Calculated properties

formula  space group  system  functional  remark  result
WMoSTe2Se  Pm  -  vdW-DF-C09  doubtful: it includes the strain energy of another functional's geometry  energy of mixing ΔE_mix (reference states: WMoSSe3 and WMoSTe3, both in space group Pm) 0.868 meV per atom
MoNbW4Ge4Si8  Amm2, orthorhombic  -  SevenNet-0 (machine-learned potential)  -  transverse wave speed c_T in a polycrystalline solid 2.502 km s⁻¹; θ_D from elastic constants 343.9 K
AlLaGe2(001) slab  Cmcm, orthorhombic  4.7 Å slab  DFT (r2SCAN)  doubtful  near-Fermi-level density of states (DOS, window half-width ≈ 0.2 eV) 0.388 states/eV per atom
B20 CoSi  -  point defect Be_Si, 6.25% Be-doped  DFT-PBEsol  doubtful: the moment doesn't fit the electron count, so bands are partly filled on this k-mesh  calculated energy gap between occupied and unoccupied states 0.000 eV